ZrMg6Sc2 (P6/mmm) / r2SCAN meta-GGA / product of resistivity and electron mean free path along the least favourable axis 21.1 ×10⁻¹⁶ Ω m²
SnAu4Ag4 (I4/mmm) / r2SCAN meta-GGA / product of resistivity and electron mean free path along the least favourable axis 12.7 ×10⁻¹⁶ Ω m²
Co3B (Pnma) / r2SCAN meta-GGA / product of resistivity and electron mean free path along the least favourable axis 16.1 ×10⁻¹⁶ Ω m² / charge-current spin polarization P_j 59 %
Ta6VW5 (Immm) / r2SCAN meta-GGA / product of resistivity and electron mean free path along the least favourable axis 10.6 ×10⁻¹⁶ Ω m²
CrRh3As4 (Pm) / r2SCAN meta-GGA / product of resistivity and electron mean free path along the least favourable axis 105 ×10⁻¹⁶ Ω m²
Zr3O (R-3c) / r2SCAN meta-GGA / product of resistivity and electron mean free path along the least favourable axis 51.3 ×10⁻¹⁶ Ω m²
PtRhFe6 (P4/mmm) / r2SCAN meta-GGA / product of resistivity and electron mean free path along the least favourable axis 13.7 ×10⁻¹⁶ Ω m² / charge-current spin polarization P_j 79 %
ZnRh5Sc2Ge2 (P4/mbm) / r2SCAN meta-GGA / product of resistivity and electron mean free path along the least favourable axis 74.9 ×10⁻¹⁶ Ω m²